Simulation summary

## amorphous InGaZnO_x (In/Ga/Zn molar ratio 1/3/2), O atom (bonded to 2 In and 1 Ga; 3.82 Å from the defect) at interstitial H (charge -1; as a hydroxyl; nearest metals Ga at 2.4 Å, Zn at 2.6 Å, In at 3.0 Å, Ga at 3.1 Å and Zn at 3.3 Å)
DFT (r2SCAN) results
remark: such values missed their lab check; a learned potential made the glass; metals trap two of the electrons, and in HSE06 such forms are almost never as stable as charge +1; includes a lasting rearrangement of the glass
oxygen-17 quadrupolar coupling C_Q: 5.65 MHz
η (EFG): 0.05

## a-InGaZnO$_4$ model prepared by cooling at 270 K/ps, O atom (bonded to 3 In and 1 Zn at 1.96 to 2.37 Å), undefected host, quenched structure no. 6
DFT (r2SCAN) results
remark: such values missed their lab check; a learned potential made the glass
oxygen-17 quadrupolar coupling C_Q: 4.07 MHz
η (EFG): 0.43